Calculations on Sc₂TiTe₄ (Cmmm, orthorhombic) with HSE12 yield a computed band gap of 0.00 eV.